## Hf2Au3Cu, (110) surface slab, t ≈ 7 Å, outermost Au atoms replaced with Ag
DFT (r2SCAN) results
average DOS within approximately ±0.2 eV of the Fermi level: 0.625 states/eV per atom

## V3Cr2Al2 (R-3m, no. 166), (10-11) surface, 14.3 Å slab
DFT (r2SCAN) results
remark: doubtful
average DOS within approximately ±0.2 eV of the Fermi level: 0.512 states/eV per atom
spin polarisation near the Fermi level: 18.78 %
maximum atom-resolved spin moment: 3.583 Bohr magnetons